Simulation summary

formula & symmetry & case & theory & atomic volume [A^3/atom] \\
\hline
tetragonal AsGd$_2$N & P4/mmm & - & PBEsol & 20.0 \\
NbRh5 & Cmmm & -1.2% biaxial strain in the (001) plane & r2SCAN+SOC & 14.1 \\
orthorhombic Au$_5$Nb & Cmmm & - & HSE03 & 17.6 \\
rhombohedral Cu$_3$Sr & R$\bar{3}$m & - & r2SCAN+SOC & 19.8 \\
Ga2ZnSTe2Se & P1 & (100) biaxial strain, ε = +1.6% & r2SCAN & 27.3 \\
cubic LaNbO$_6$Sr$_2$ & Fm$\bar{3}$m & - & r2SCAN & 15.9 \\
trigonal CsKRb$_2$Te$_2$ & P$\bar{3}$m1 & - & PET-OMAD-S (machine-learned potential) & 41.2 \\
monoclinic Cd$_2$K$_2$S$_4$Sr & C2/m & - & SG4 & 26.9 \\
rhombohedral C$_2$Sc$_3$ & R$\bar{3}$m & - & r2SCAN & 16.8 \\
tetragonal As$_5$BGa$_2$In$_2$ & I$\bar{4}$m2 & [110] axis strained uniaxially by +4.5% & r2SCAN & 23.3 \\
trigonal S$_3$SiTl & P$\bar{3}$1m & - & r2SCAN+D3(BJ) & 22.7 \\
ordered In0.5Al0.25Ga0.25Se & P1, no. 1 & - & PBEsol & 25.8 \\
monoclinic CoCu$_2$Fe$_2$ & P2/m & - & EAM (force field) & 11.8 \\
CsLuSTe & R3m & - & PBEsol & 31.2 \\
monoclinic Cu$_{10}$PtRh & C2/m & - & LDA & 11.5 \\
orthorhombic Ag$_2$Si$_2$Yb & Fmmm & - & r2SCAN-L & 18.9 \\